Calculated properties

Task: estimate the GW (G₀W₀@r2SCAN) result for a NaSe(11-20) slab (P63/mmc) (4.7 Å slab).
Answer: theoretical lowest direct bandgap 3.795 eV

Q: What does DFT (PBEsol) give for a neutral Ga-on-Rh antisite (next to 4 Ga and 8 Rh) in CrRh6Ga (P4/mmm) (supercell of 32 atoms)?
A: The electronic density of states near the Fermi level (within about 0.4 eV) is 0.884 states/eV per atom, the spin polarization ratio near the Fermi energy is 11.38 %, the net spin magnetic moment per cell is 2.389 μ_B and the maximum atom-resolved spin moment is 0.976 μ_B.